Computed values

hexagonal Ga2Pt4HfY(11-20) surface (space group P-6m2), 10.7 Å slab
functional: r²SCAN
surface energy: 1.6 J/m²

hexagonal Cu2Ta(11-20) surface (space group P6/mmm), 6.3 Å slab
functional: vdW-DF3-opt1
remark: doubtful: it includes the strain energy of another functional's geometry
surface energy: 2.5 J/m²

tetragonal TaY4N5(1 1 0) surface (space group I4), 5.3 Å slab
functional: HSE
remark: doubtful: it includes the strain energy of another functional's geometry
surface energy: 1.9 J/m²

trigonal Co4Fe(10-11) surface (space group P-3m1), 8.5 Å slab
functional: PET-OMat-S (machine-learned potential)
surface energy: 2.5 J/m²

monoclinic GaRbP(0 1 0) surface (space group C2/m), 4.0 Å slab
functional: r²SCAN+SOC
surface energy: 0.3 J/m²

orthorhombic GaIn2P2Sb(0 1 0) surface (space group Imm2), 12.5 Å slab
functional: mBEEF
remark: doubtful: it includes the strain energy of another functional's geometry
surface energy: 0.7 J/m²

orthorhombic USi(0 1 0) surface (space group Pnma), 7.0 Å slab
functional: DFT-LDA
remark: doubtful: it includes the strain energy of another functional's geometry
surface energy: 1.5 J/m²

TaNiP (space group Pnma), (010) surface, 7.1 Å film
functional: HSE
remark: doubtful: it includes the strain energy of another functional's geometry
surface energy: 2.4 J/m²